Computed values

With SevenNet-0 (machine-learned potential), we obtain for Ca2HfTiO6 in I4/m (+2.4% uniaxial strain along [100]) an energy relative to the unstrained cell of 4.098 meV/atom and a uniaxial stress, positive in tension of 4.469 GPa.